Crystal  Space group  System  Theory  Result
Nb3S4  P63/m, hexagonal  Nb 3d, reference: niobium, in space group 229  r2SCAN meta-GGA  binding energy from the Fermi level 203.37 eV; binding energy shift 1.07 eV; initial state part of the shift 1.11 eV; screening part of the shift -0.04 eV
Be2SnSiP4  I-4, tetragonal  -  r2SCAN meta-GGA  largest longitudinal e 0.10 C/m²; largest longitudinal d 0.7 pC/N; largest shear d 1.2 pC/N; size of hydrostatic d 0.0 pC/N; largest longitudinal g 6.8 mV m/N; largest thickness coupling k2 0.1 %